Simulation summary

Formula  Space group  Case  Functional  Remark  E_f − E_f,min for Co sites, Al-rich limit bounded by zero native defect formation energy [eV]  E_f − E_f,min for Co sites, Sc-rich limit bounded by zero native defect formation energy [eV]  Relative formation energy of Co (most stable site = 0) at chemical potentials midway between the two limits [eV]
cubic Al3Sc  No. 221  Co-for-Al substitution  DFT-r2SCAN  not checked against measurements; it's magnetic in only some functionals  0.38  0.00  0.00